DFT results

hexagonal BaCu₃Te₃ [P6₃/m] by r2SCAN+rVV10 → states at Fermi level with spin-orbit coupling 0.48 per eV per atom
NiSbTe [Pmn21] by r²SCAN → nearest neighbours (Ni–Sb) 2.58 Å, nearest neighbours (Ni–Te) 2.58 Å